Q: What does rev-vdW-DF2 give for the reaction Al(MeCp)(CH3)* → Al(MeCp)* + CH3* on Al-terminated D023-ZrAl3(110) (remark: this method puts whole depositions too far uphill)?
A: The ΔE of reaction with adsorbates at infinite separation is -0.08 eV.

Q: What does optB88-vdW//rev-vdW-DF2 give for the dissociation of adsorbed CH₃OH into adsorbed CH₂OH and H on C₆H₆-precovered Mo(110) (1.7 C₆H₆ per nm²) (slab cell with a surface area of 1.75 nm²) (remark: not checked against measurements)?
A: The ΔE of reaction with adsorbates at infinite separation is -0.51 eV.